Simulation summary

[r2SCAN] BaPdAs in P6̄m2, #187, (112̄0) facet, 10.8 Å film: surface energy = 0.86 J/m2